At the r2SCAN with independent particles and r2SCAN's gap, at long wavelengths level, NaCl-type baria (on the r2SCAN structure) shows a real part of the refractive index of 2.00 and an optical birefringence of 0.000. Experimentally, it has a refractive index of 1.98 (rock-salt, at 589 nm).